GGA-PBEsol predicts that a two-dimensional crystal of InI has an electron affinity of 2.87 eV.
SevenNet-l3i5+D3(BJ) (machine-learned potential) predicts that LiCd5O3F5 (R3m) (+1% biaxial strain parallel to (0001), zero out-of-plane strain) has an energy relative to the unstrained cell of 1.535 meV/atom and a mean in-plane stress, positive in tension of 1.567 GPa.